compound	symmetry	case	theory	intraband plasma frequency [eV]	experimental value
orthorhombic Ca2Cu	Pnma	-	r2SCAN, from the optical spectrum	3.45	-
tetragonal Ca2Tl5Bi	I4/mmm	-	r2SCAN, from the optical spectrum	5.12	-
CaGa3	Pm-3m	-	r2SCAN, from the optical spectrum	7.71	-
Dy2Sc3S6	C2/m	-	r2SCAN, from the optical spectrum	4.31	-
Ba2YCu3O7	Pmmm	wavelength: 633, thickness: 10	PBEsol, from the optical spectrum	3.19	plasma energy 3.1 eV (300 K, optical reflectance and EELS)
orthorhombic SrAu	Pnma	wavelength: 633, thickness: 10	PBEsol, from the optical spectrum	3.59	-
tetragonal Ni2GaAl2Ge	P-4m2	-	r2SCAN, from the optical spectrum	7.13	-
hexagonal LuHg3	P6_3/mmc	-	r2SCAN+rVV10, from the optical spectrum	5.94	-
rhombohedral MgZr2CF4	R-3m	-	r2SCAN+rVV10, from the optical spectrum	3.72	-
FeSi-type ZrSb	-	-	r2SCAN+rVV10, from the optical spectrum	3.84	-
NaCd3Sn	I4/mmm	wavelength: 1550, thickness: 10	r2SCAN, from the optical spectrum	4.61	-
hexagonal CaPtAs	P-6m2	-	r2SCAN, from the optical spectrum	5.23	-
CaCu5-type SrCu5	-	-	r2SCAN, from the optical spectrum	5.82	-
tetragonal BaZnH	P4/nmm	-	r2SCAN+rVV10, from the optical spectrum	3.25	-
trigonal KBaCu2As2	P-3m1	wavelength: 633, thickness: 10	r2SCAN, from the optical spectrum	3.36	-
Li6Ir7Al16	Fm-3m	-	r2SCAN, from the optical spectrum	3.25	-
In2MoS2	P3m1	wavelength: 633, thickness: 10	r2SCAN+rVV10, from the optical spectrum	5.92	-
orthorhombic CsTaNbTe4	Pmm2	-	r2SCAN, from the optical spectrum	1.55	-
tetragonal MgGaGe	P4/nmm	-	r2SCAN, from the optical spectrum	7.23	-
hexagonal YMgPd	P-62m	-	r2SCAN, from the optical spectrum	3.39	-
cubic SrY3Bi4	Pm-3m	-	r2SCAN, from the optical spectrum	2.78	-
hexagonal SrPt2B	P6_222	-	r2SCAN, from the optical spectrum	2.90	-
Pt3Sb2	Ibam	-	r2SCAN, from the optical spectrum	3.97	-
tetragonal MgRhH	P4/mmm	-	r2SCAN+rVV10, from the optical spectrum	4.16	-
δ-MoN	P6_3mc	-	r2SCAN, from the optical spectrum	3.41	-
tetragonal LuTe3	P4/nmm	-	r2SCAN+rVV10, from the optical spectrum	6.02	-
Chevrel-type CdMo6S8	-	-	r2SCAN, from the optical spectrum	1.75	-
orthorhombic Ta2WSi6	C222	-	r2SCAN, from the optical spectrum	2.89	-
LuCBr	C2/m	-	r2SCAN+rVV10, from the optical spectrum	3.91	-
tetragonal NiBe5B2	I4/mcm	-	r2SCAN, from the optical spectrum	5.16	-
tetragonal SrPd2In2	I4/mmm	-	r2SCAN, from the optical spectrum	5.11	-
tetragonal YRuSiH	P4/nmm	wavelength: 633, thickness: 10	r2SCAN, from the optical spectrum	3.45	-